tetragonal PtRhB2 (I-4m2, No. 119), at 4.5 gigapascals
functional: rev-vdW-DF2
density of states within about 0.2 eV of the Fermi energy: 0.504 states/eV per atom
average electron speed at the Fermi level: 4.532 10⁵ m/s

tetragonal CaRuPtSi2 (I-4m2, No. 119)
functional: HSE12
density of states within about 0.2 eV of the Fermi energy: 0.213 states/eV per atom

tetragonal Y3Zn2Al (P4/mmm, No. 123)
functional: r²SCAN
density of states within about 0.2 eV of the Fermi energy: 0.729 states/eV per atom

tetragonal Hf4CN2 (I4/mmm, No. 139)
functional: GGA-PBEsol
density of states within about 0.2 eV of the Fermi energy: 0.466 states/eV per atom
polycrystalline shear modulus in the Voigt-Reuss-Hill approximation: 125.1 GPa
VRH-averaged elastic modulus E: 317.2 GPa
C11: 429.4 GPa
C12: 158.1 GPa
C13: 121.5 GPa

L12 MnNi3 (Pm-3m, No. 221), ε_biax = +0.8% in the (001) plane
functional: TM
density of states within about 0.2 eV of the Fermi energy: 0.750 states/eV per atom
average electron speed at the Fermi level: 3.271 10⁵ m/s
spin polarization near the Fermi level: 8.63 %
largest single-site spin moment (m_max): 3.316 μB
strain energy Es: 1.029 meV atom⁻¹
half-trace of the in-plane stress tensor (compression negative): 2.242 GPa
measured: unstrained MnNi3 (Pm-3m): ordered moment 3.18 μB (for Mn, ordered alloy, average Mn moment)

trigonal BaInGe (P3m1, No. 156)
functional: HSE
density of states within about 0.2 eV of the Fermi energy: 0.372 states/eV per atom
average electron speed at the Fermi level: 6.314 10⁵ m/s

cubic LiAg2Si (Fm-3m, No. 225)
functional: r2SCAN-L
density of states within about 0.2 eV of the Fermi energy: 0.253 states/eV per atom
average electron speed at the Fermi level: 10.44 10⁵ m/s

tetragonal TiRu4Zn2Ge (P4/mmm, No. 123)
functional: HSEsol
density of states within about 0.2 eV of the Fermi energy: 0.643 states/eV per atom

tetragonal Ir2CoNi (I-4m2, No. 119)
functional: PBEsol+SOC
density of states within about 0.2 eV of the Fermi energy: 1.293 states/eV per atom

epsilon-dititanium nitride, uniaxial strain ∥ [110]: +0.75%
functional: BLYP
density of states within about 0.2 eV of the Fermi energy: 0.506 states/eV per atom

tetragonal VGaRu2 (P4/mmm, No. 123)
functional: GGA-PBEsol
density of states within about 0.2 eV of the Fermi energy: 0.440 states/eV per atom
average electron speed at the Fermi level: 3.575 10⁵ m/s

orthorhombic Sc2ZrN3 (Immm, No. 71), uniaxial strain ∥ [010]: -1%
functional: LDA
density of states within about 0.2 eV of the Fermi energy: 0.179 states/eV per atom
strain energy Es: 1.723 meV atom⁻¹
uniaxial stress σ (positive in tension): -5.134 GPa

hexagonal ScTi2Zn6 (P6/mmm, No. 191)
functional: TM
density of states within about 0.2 eV of the Fermi energy: 0.786 states/eV per atom

monoclinic Si2GeGa (Cm, No. 8)
functional: HSE
density of states within about 0.2 eV of the Fermi energy: 0.172 states/eV per atom
polycrystalline shear modulus in the Voigt-Reuss-Hill approximation: 43.73 GPa
VRH-averaged elastic modulus E: 105.1 GPa
Voigt-Reuss-Hill Poisson ratio ν_VRH: 0.201
longitudinal sound velocity vl (polycrystalline): 5.214 km s⁻¹
aggregate shear-wave velocity VS: 3.188 km s⁻¹

tetragonal Rh3In (I4/mmm, No. 139)
functional: vdW-DF-cx
density of states within about 0.2 eV of the Fermi energy: 1.060 states/eV per atom
average electron speed at the Fermi level: 1.927 10⁵ m/s

tetragonal Si3CGe2 (I-4m2, No. 119), uniaxial strain ∥ [110]: -2.4%
functional: GGA-PBEsol
density of states within about 0.2 eV of the Fermi energy: 0.106 states/eV per atom
strain energy Es: 3.805 meV atom⁻¹
uniaxial stress σ (positive in tension): -2.851 GPa

Ir2Au (I4/mmm)
functional: LDA
density of states within about 0.2 eV of the Fermi energy: 1.046 states/eV per atom
average electron speed at the Fermi level: 3.987 10⁵ m/s

TiNbGa6 (P4/mmm)
functional: WC+SOC
density of states within about 0.2 eV of the Fermi energy: 0.234 states/eV per atom

rhombohedral Rh3In4 (R-3m, No. 166)
functional: r²SCAN
density of states within about 0.2 eV of the Fermi energy: 0.481 states/eV per atom

orthorhombic La3In2 (Immm, No. 71), ε_biax = -3.6% in the (010) plane
functional: rMS-RPBEl
density of states within about 0.2 eV of the Fermi energy: 0.813 states/eV per atom

orthorhombic LaY2Cd (Pmm2, No. 25), lattice parameters set to LaY2In values
functional: GGA-PBEsol
density of states within about 0.2 eV of the Fermi energy: 1.253 states/eV per atom
average electron speed at the Fermi level: 2.337 10⁵ m/s
free-carrier plasma energy averaged over all directions: 2.854 eV
ρ × λ (directional average): 17.72 10⁻¹⁶ Ω m²

trigonal ReFePd (P3m1, No. 156)
functional: HSE
remark: not the ground state; doubtful
density of states within about 0.2 eV of the Fermi energy: 0.627 states/eV per atom
average electron speed at the Fermi level: 5.367 10⁵ m/s
polycrystalline shear modulus in the Voigt-Reuss-Hill approximation: 109.1 GPa
VRH-averaged elastic modulus E: 289.0 GPa
C11: 486.8 GPa
C12: 278.7 GPa

hexagonal ZrPtGa (P63/mmc, No. 194), uniaxial strain ∥ [11-20]: -0.75%
functional: r²SCAN
density of states within about 0.2 eV of the Fermi energy: 0.587 states/eV per atom
strain energy Es: 0.687 meV atom⁻¹
uniaxial stress σ (positive in tension): -1.644 GPa

tetragonal AgCuIn (I4mm, No. 107)
functional: optB88-vdW
density of states within about 0.2 eV of the Fermi energy: 0.269 states/eV per atom
average electron speed at the Fermi level: 11.79 10⁵ m/s

Co2NbSi2 (I4/mmm), +2.4% biaxial strain in the (100) plane
functional: GGA-PBEsol
density of states within about 0.2 eV of the Fermi energy: 0.523 states/eV per atom
strain energy Es: 16.39 meV atom⁻¹
half-trace of the in-plane stress tensor (compression negative): 8.363 GPa

tetragonal PtPdPb4 (P4/mmm, No. 123)
functional: HSE
density of states within about 0.2 eV of the Fermi energy: 0.405 states/eV per atom

monoclinic Ge4Si3C (Pm, No. 6), ε_biax = -2.4% in the (100) plane
functional: SCAN
density of states within about 0.2 eV of the Fermi energy: 0.120 states/eV per atom

Sc4PSe3 (Pm-3m), -1% biaxial strain in the (111) plane
functional: GGA-PBEsol
remark: doubtful
density of states within about 0.2 eV of the Fermi energy: 0.458 states/eV per atom

tetragonal Zr4Ag (I4/mmm, No. 139)
functional: GGA-PBEsol
density of states within about 0.2 eV of the Fermi energy: 0.856 states/eV per atom
free-carrier plasma energy averaged over all directions: 3.395 eV
Drude ħω_p (ab-plane component): 3.549 eV
Drude plasma energy ħω_p along the c axis: 3.062 eV
ρ × λ (directional average): 16.33 10⁻¹⁶ Ω m²
bulk resistivity × MFP, basal plane: 14.41 10⁻¹⁶ Ω m²

cubic TiTaCr4 (F-43m, No. 216)
functional: MS-PBEl
density of states within about 0.2 eV of the Fermi energy: 0.583 states/eV per atom

VTa (Cmmm)
functional: OFR2
density of states within about 0.2 eV of the Fermi energy: 1.682 states/eV per atom
average electron speed at the Fermi level: 3.936 10⁵ m/s
free-carrier plasma energy averaged over all directions: 7.640 eV
ρ × λ (directional average): 4.051 10⁻¹⁶ Ω m²

HfTiNbGa (P4mm)
functional: HSE
density of states within about 0.2 eV of the Fermi energy: 0.801 states/eV per atom
average electron speed at the Fermi level: 4.021 10⁵ m/s
polycrystalline shear modulus in the Voigt-Reuss-Hill approximation: 38.45 GPa
VRH-averaged elastic modulus E: 104.6 GPa
C11: 152.7 GPa
C12: 137.6 GPa